Computed values

| formula | space group | method | result |
|---|---|---|---|
| trigonal RbNaTaCl<sub>6</sub> | P-31c, no. 163 | r²SCAN+rVV10 | other spins edge below the valence band top 3.27 eV; other spins edge above the conduction band bottom 0.40 eV |
| orthorhombic Ga<sub>4</sub>SnO<sub>7</sub> | Pmn2<sub>1</sub>, no. 31 | r2SCAN meta-GGA | hole mass (along b) 2.0 m_e; hole mass (along a) 4.0 m_e; hole mass (along c) 4.0 m_e |